At the r2SCAN+U level, MoPu₂Ba₃O₉ (Pc) shows a site moments (Mo) of -1.09 μB.

At the r2SCAN+U level, Mn₂O₃F (Cmcm) shows a site moments (F) of 0.06 μB.

According to r²SCAN, Ag3RhBr2F6 (C2/m) has a site moments (Rh) of 0.48 μB and a site moments (Br) of 0.11 μB.

At the r2SCAN+rVV10 level, C₈H₆EuNO₈ (P1̄) shows a site moments (Eu) of 5.97 μB.

At the r2SCAN+U level, FeCmTeO₆ (P3̄1c) shows a site moments (Fe) of -4.01 μB, a site moments (Cm) of 6.45 μB and a site moments (O) of -0.10 μB.

At the r2SCAN+U level, CrScNa₂F₈ (Cmmm) shows a site moments (Cr) of 2.37 μB.

At the r²SCAN level, FeNiGa2 (P4/mmm) shows a site moments (Fe) of 2.62 μB, a site moments (Ni) of -0.12 μB and a site moments (Ga) of -0.04 μB.

At the r2SCAN+rVV10 level, Pu₂NpRb₃Se₆ (C2/m) shows a site moments (Np) of 3.73 μB and a site moments (Pu) of 4.86 μB.

At the r2SCAN+U+rVV10 level, RbPuTiCl6 (C2/c) shows a site moments (Pu) of 4.79 μB and a site moments (Ti) of 1.49 μB.

According to r²SCAN, RuNi₁₄Co (Amm2) has a site moments (Co) of 2.02 μB and a site moments (Ru) of 1.22 μB.

According to r2SCAN+U+rVV10, CoSiF₆·6H₂O (P1̄) has a site moments (Co) of 2.65 μB.

At the r2SCAN+rVV10 level, ScMnBa₂Te₅ (Cmc2₁) shows a site moments (Mn) of 4.06 μB.

At the r²SCAN level, Co₄FeV₃ (Amm2) shows a site moments (Fe) of -1.73 μB.

At the r2SCAN+rVV10 level, AmCs₃O₂Cl₄ (C2/c) shows a site moments (Am) of 3.43 μB and a site moments (O) of -0.20 μB.

According to r2SCAN+rVV10, NpNaRbCl₅ (C2/c) has a site moments (Np) of 3.68 μB.

At the r2SCAN+U level, VAmSi₂O₇ (C2) shows a site moments (Am) of 5.40 μB and a site moments (V) of 1.54 μB.